Calculated properties

FeTeSe in Pmn21 was studied in hybrid DFT (HSE06), where its computed smallest direct gap equals 1.51 eV.
Within hybrid DFT (HSE06), CaGeO₃ in R-3c, no. 167 is found to have a computed smallest direct gap of 3.88 eV, a density of 5.16 g/cc and a decomposition energy ΔE_d (compound minus competing phases) of 103 meV/atom. When CaGeO3 (perovskite, Pnma) is measured, the density is 5.17 g/cm³.